DFT results

VCrAl (P-3m1), (10-13) face | r²SCAN | surface energy: 2.36 J/m²
BaMnCuAsTe (P4/nmm), (104) face | r2SCAN+rVV10 (remark: may be polar) | surface energy: 0.74 J/m²
ScNi5 (P6/mmm), (21-30) face | r²SCAN | surface energy: 2.25 J/m²
TeO2 (P21/c), (100) face | r2SCAN+D4 | surface energy: 0.26 J/m²
RbAgNiF6 (F-43m), (100) face | r2SCAN+U (remark: may be polar) | surface energy: 0.42 J/m²
Cs9MgAs8Cl7 (P-42m), (001) surface | r2SCAN+rVV10 | surface energy: 0.10 J/m²
NaCd2InS4 (R32), (01-12) face | r2SCAN+rVV10 (remark: perhaps lowered by a distortion) | surface energy: 0.20 J/m²
NaBaTiTaO6 (F-43m), (210) face | r²SCAN | surface energy: 1.24 J/m²
V4Rh (C2/m), (100) face | r²SCAN | surface energy: 2.85 J/m²
FeRu2B (P63/mmc), (0001) surface | r²SCAN | surface energy: 2.43 J/m²
Re2TcO6 (P-31m), (10-12) face | r²SCAN | surface energy: 1.84 J/m²
ZrNb3Mn6Fe2 (P3m1), (10-12) face | r²SCAN | surface energy: 2.45 J/m²
Na2Se2O7 (C2/c), (110) face | r²SCAN (remark: perhaps lowered by a distortion) | surface energy: 0.18 J/m²
Sr2MgMn2P2O2 (I4/mmm), (001) surface | r²SCAN (remark: may be polar) | surface energy: 1.48 J/m²
K3AsSe2S2 (Pnma), (010) face | r²SCAN | surface energy: 0.21 J/m²
BaMnSb2 (I4/mmm), (103) face | r²SCAN | surface energy: 0.54 J/m²